Task: estimate the DFT (LDA) result for Nb5Te4 in I4/m.
Answer: magnetic moment 0.0 μ_B/atom

Q: What does HSE06+D3 give for GaAlSb2 in I-42d?
A: The magnetic moment is 0.0 μ_B/atom.

Q: What does DFT-r2SCAN give for β-C2O4Rb2?
A: The magnetic moment is 0.0 μ_B/atom.

Q: What does DFT-r2SCAN give for Y2Mo3Si4 in P21/c?
A: The magnetic moment is 0.0 μ_B/atom.

Q: What does r2SCANh give for Cl14Cs6Mn3 in P3 (remark: the magnetic order is undecided)?
A: The magnetic moment is 0.6 μ_B/atom.

Task: estimate the r2SCAN+rVV10 result for CaScSb in P4/nmm (remark: the magnetic order is undecided).
Answer: magnetic moment 0.0 μ_B/atom

Q: What does DFT-r2SCAN give for As3Mo2P in Cm?
A: The magnetic moment is 0.0 μ_B/atom.

Q: What does DFT-r2SCAN give for Al24B7FeN32 in P1 (remark: the magnetic order is undecided)?
A: The magnetic moment is 0.1 μ_B/atom.

Q: What does r2SCANh give for Cu4Al3Sb(SO4)8 in C2/m?
A: The magnetic moment is 0.0 μ_B/atom.

Task: estimate the DFT-r2SCAN result for GdPd in Pm-3m.
Answer: magnetic moment 0.0 μ_B/atom

Q: What does r2SCAN+rVV10 give for Heusler Ru2TaGa in Fm-3m?
A: The magnetic moment is 0.0 μ_B/atom.

Task: estimate the r2SCAN+rVV10 result for AuSi in Pnma.
Answer: magnetic moment 0.0 μ_B/atom

Task: estimate the r2SCAN+rVV10 result for Sr2Zn2As3 in C2/m.
Answer: magnetic moment 0.0 μ_B/atom

Q: What does HSE06+D3 give for CuGa2LiS4 in I-4?
A: The magnetic moment is 0.0 μ_B/atom.

Task: estimate the DFT-r2SCAN result for NiCo8Rh15S32 in R-3m (remark: the magnetic order is undecided).
Answer: magnetic moment 0.0 μ_B/atom

Q: What does DFT-r2SCAN give for C4NSc8 in R-3m?
A: The magnetic moment is 0.1 μ_B/atom.